DFT results

HSE06 gives V5ZnC2 [Immm] a ΔEf of -0.46 eV per atom. r2SCAN+rVV10 predicts that PtSrGe [P213, #198] has a ΔEf of -1.00 eV per atom. HSE06 predicts that CuSnPAs [I212121] (remark: doubtful: it includes the strain energy of another functional's geometry) has a ΔEf of 0.01 eV per atom. PBEsol predicts that ZrTiW2C3 [Cm] has a ΔEf of -0.56 eV per atom. HSE06 predicts that Nb5Ti2 [C2/m, #12] has a ΔEf of 0.05 eV per atom. r2SCAN+rVV10+SOC gives PbAt2 [R-3m, #166] (remark: doubtful: it includes the strain energy of another functional's geometry) a ΔEf of -0.41 eV per atom. r2SCAN-L gives PbZn4S3Se2 [I4mm] (remark: doubtful: it includes the strain energy of another functional's geometry) a ΔEf of -0.55 eV per atom. N12 gives NpLi3Se4 [Fmmm, #69] (remark: doubtful: it includes the strain energy of another functional's geometry) a ΔEf of -1.01 eV per atom. r2SCAN predicts that Cr3WTa4N4 [Amm2, #38] has a ΔEf of -0.82 eV per atom. LDA gives NiMnGe [P63/mmc, #194] a ΔEf of -0.21 eV per atom. PBEsol+D3(BJ) predicts that ordered Mg0.5Zn0.5O [R-3m, #166] (remark: doubtful: it includes the strain energy of another functional's geometry) has a ΔEf of -2.14 eV per atom. PET-OMat-S (machine-learned potential) predicts that AlPt12Cr3 [P4/mmm, #123] has a ΔEf of -0.36 eV per atom. HSE06 gives In2CuPt2MnTi2 [P-4m2, #115] (remark: doubtful) a ΔEf of -0.55 eV per atom. r2SCAN gives AgAu2Sb [Pmmm] a ΔEf of 0.06 eV per atom. r2SCAN gives V3CP [Cmcm] a ΔEf of -0.81 eV per atom. r2SCAN gives Co4CaSrO4 [I422, #97] a ΔEf of -0.87 eV per atom. PET-OMat-S (machine-learned potential) predicts that Zr4NiGa [P4/mcc] has a ΔEf of -0.38 eV per atom. SCAN predicts that ordered SnSe0.8Te0.2 [Immm, #71] (remark: doubtful: it includes the strain energy of another functional's geometry) has a ΔEf of -0.31 eV per atom. PBEsol gives Cr5Se4 [I4/m, #87] a ΔEf of -0.26 eV per atom. AM05 gives Cu2LaAsP [Cmmm, #65] (remark: doubtful: it includes the strain energy of another functional's geometry) a ΔEf of -0.70 eV per atom. optB88-vdW predicts that Hf2WSSe5 [Cm, #8] (remark: doubtful: it includes the strain energy of another functional's geometry) has a ΔEf of -1.05 eV per atom. HSE06 gives SbSO [I4/mmm, #139] (remark: doubtful: it includes the strain energy of another functional's geometry) a ΔEf of -0.59 eV per atom. r2SCAN gives ordered MgW0.5Mo0.5 [P4mm, #99] a ΔEf of 0.28 eV per atom. PBEsol gives Al6CuRh5 [Cmmm, #65] a ΔEf of -0.93 eV per atom.